DFT results

With LAK on r²SCAN geometries, we obtain for a Zn atom (bonded to 4 O; 3.44 Å from the defect) at interstitial H (charge -1; as H on metal; nearest metals Zn at 1.7 Å, In at 1.9 Å, Ga at 3.1 Å, Ga at 3.4 Å and Zn at 3.4 Å) in amorphous InGaZnO4 with a low mass density of 5.53 g cm⁻³ (remark: such values missed their lab check; a learned potential made the glass; usually not the lowest form at this charge) a QCC C_Q for Zn-67 of 19.0 MHz. With HSE06 on r²SCAN geometries, we obtain for a Zn atom (bonded to 4 O; 2.49 Å from the defect) at interstitial H (charge -1; as a hydroxyl; nearest metals Zn at 2.5 Å, Zn at 2.7 Å, Zn at 2.8 Å, Ga at 2.9 Å and Ga at 3.0 Å) in amorphous Ga-Zn oxide (Ga:Zn = 1:2) (remark: such values missed their lab check; a learned potential made the glass; it may ionize in a larger cell; metals trap two of the electrons, and in HSE06 such forms are almost never as stable as charge +1) a QCC C_Q for Zn-67 of 13.5 MHz.